DFT results

tetragonal TiSrO3, Ti vacancy (VTi), charge -1, spin 1/2, about C1 symmetry, nucleus: Sr with 12 O at 2.50 to 2.94 Å, 2.5 Å from the atom with the most spin by r2SCAN on HSE06 geometries (remark: this charge is never the stable one; the state is in doubt; some of the distortion may be the host's own; the sign means little, as η is near 1) → ⁸⁷Sr quadrupole coupling e²Qq/h -23.5 MHz